## KInSe2 (P-4m2)
PBEsol results
density: 3.771 g/cm³
mean distance to the nearest neighbour: 2.743 Å
lattice constant a: 4.198 Å
lattice constant c: 7.792 Å
mean distance from the K site to its 4 nearest neighbours: 3.151 Å

## CoIrAl5 (Cm)
PBEsol results
density: 6.505 g/cm³
mean distance to the nearest neighbour: 2.517 Å
lattice constant a: 8.701 Å
lattice constant b: 2.838 Å
lattice constant c: 7.996 Å
β of the conventional cell: 93.25 °

## Na2Hg2CTe (P-6m2)
LDA results
density: 7.151 g/cm³
mean distance to the nearest neighbour: 2.741 Å
lattice constant a: 4.521 Å
lattice constant c: 7.696 Å
mean distance from the Te site to its 3 nearest neighbours: 2.610 Å

## GeSiO3 (Amm2)
PBE results
density: 4.055 g/cm³
mean distance to the nearest neighbour: 1.766 Å
lattice constant a: 3.009 Å
lattice constant b: 5.839 Å
lattice constant c: 6.932 Å

## ZrCoAs (P42/mmc)
PBE results
density: 7.156 g/cm³
mean distance to the nearest neighbour: 2.576 Å

## SrPbHf2O6 (I-42m)
PBEsol results
density: 9.168 g/cm³
mean distance to the nearest neighbour: 2.177 Å
lattice constant a: 5.723 Å
lattice constant c: 8.269 Å
mean distance from the Hf site to its 6 nearest neighbours: 2.068 Å

## silicon carbide (Imm2)
PBEsol results
density: 3.153 g/cm³
mean distance to the nearest neighbour: 1.847 Å
lattice constant a: 3.019 Å
lattice constant b: 3.093 Å
lattice constant c: 22.62 Å
mean distance from the C site to its 4 nearest neighbours: 1.853 Å
experiment: SiC (α (hexagonal), P63mc): density 3.21 g/cm³

## palladium (Fd-3m)
PBEsol results
density: 11.50 g/cm³
mean distance to the nearest neighbour: 2.681 Å
lattice constant a: 7.171 Å
mean distance from the Pd site to its first shell of neighbours: 2.804 Å
experiment: Pd (Fm-3m): density 11.995 g/cm³ (293 K, X-ray)

## MoSnS4 (P-6m2)
PBE+D3(BJ) results
density: 4.883 g/cm³
mean distance to the nearest neighbour: 2.500 Å
lattice constant a: 3.367 Å
lattice constant c: 11.88 Å
mean distance from the Mo site to its 6 nearest neighbours: 2.455 Å

## BiTaSe4 (P-6m2)
PBE+D3(BJ) results
density: 8.086 g/cm³
mean distance to the nearest neighbour: 2.755 Å
lattice constant a: 3.556 Å
lattice constant c: 13.24 Å
mean distance from the Se site to its 3 nearest neighbours: 2.755 Å

## YGa2N3 (Immm)
PBE results
density: 6.450 g/cm³
mean distance to the nearest neighbour: 2.148 Å
lattice constant a: 3.150 Å
lattice constant b: 4.721 Å
lattice constant c: 9.360 Å
mean distance from the Ga site to its 6 nearest neighbours: 2.227 Å

## HfNiZn5 (P4/mmm)
PBE results
density: 8.435 g/cm³
mean distance to the nearest neighbour: 2.560 Å
lattice constant a: 4.189 Å
lattice constant c: 6.329 Å
mean distance from the Zn site to its first shell of neighbours: 2.798 Å

## KLaTiNbO6 (F-43m)
PBEsol results
density: 5.605 g/cm³
mean distance to the nearest neighbour: 2.128 Å
lattice constant a: 7.892 Å
mean distance from the Ti site to its 6 nearest neighbours: 1.958 Å

## damiaoite (PtIn2)
PBEsol results
remark: doubtful
density: 10.96 g/cm³
experiment: density 10.94 g/cm³ (damiaoite)

## CuSn3O4 (P4mm)
rev-vdW-DF2 results
density: 5.995 g/cm³
mean distance to the nearest neighbour: 2.136 Å
lattice constant a: 3.844 Å
lattice constant c: 9.065 Å
mean distance from the Cu site to its 4 nearest neighbours: 1.955 Å

## TlAl7 (R-3m)
LDA results
density: 4.616 g/cm³
mean distance to the nearest neighbour: 2.809 Å
lattice constant a: 2.940 Å
lattice constant c: 56.69 Å
mean distance from the Tl site to its 12 nearest neighbours: 3.106 Å

## BiTaPI (P3m1)
PBE+D3(BJ) results
density: 9.426 g/cm³
mean distance to the nearest neighbour: 2.841 Å
lattice constant a: 3.510 Å
lattice constant c: 27.13 Å
mean distance from the Ta site to its first shell of neighbours: 2.639 Å

## rocksalt vanadium carbide
PBEsol results
density: 5.998 g/cm³
mean distance to the nearest neighbour: 2.058 Å
lattice constant a: 4.116 Å
mean distance from the V site to its 6 nearest neighbours: 2.058 Å
experiment: density 5.71 g/cm³ (cubic, theoretical density), a = 4.15 Å (NaCl type)

## CoZnO2 (R-3m), relaxed from R-3m
PBE results
remark: not the ground state
density: 6.584 g/cm³
mean distance to the nearest neighbour: 2.145 Å
lattice constant a: 2.989 Å
lattice constant c: 15.29 Å
shortest distance from Co to another atom: 2.145 Å

## ZrTiC2 (P4/mmm)
PBE results
density: 5.791 g/cm³
mean distance to the nearest neighbour: 2.263 Å
lattice constant a: 3.215 Å
lattice constant c: 4.526 Å
mean distance from the Zr site to its 6 nearest neighbours: 2.270 Å

## CsKSiF6 (F-43m), +0.75% uniaxial strain along [110]
PBEsol results
density: 3.333 g/cm³
mean distance to the nearest neighbour: 2.007 Å
shortest distance from F to its first shell of neighbours: 1.711 Å
longest distance from F to its first shell of neighbours: 1.712 Å
mean transverse strain: -0.259 %

## V4GaS8 (F-43m), -0.8% equibiaxial strain in (110)
PBEsol results
density: 4.045 g/cm³
mean distance to the nearest neighbour: 2.283 Å
shortest distance from V to its first shell of neighbours: 2.286 Å
longest distance from V to its first shell of neighbours: 2.493 Å
strain normal to the (110) plane: 0.482 %

## GaGeN2 (P63/mmc)
PBEsol results
density: 5.995 g/cm³
mean distance to the nearest neighbour: 1.856 Å
lattice constant a: 3.114 Å
lattice constant c: 11.24 Å
mean distance from the Ge site to its 2 nearest neighbours: 1.785 Å

## K5NaSe3 (P-62m)
PBEsol results
density: 2.364 g/cm³
mean distance to the nearest neighbour: 3.055 Å
lattice constant a: 8.875 Å
mean distance from the K site to its first shell of neighbours: 3.411 Å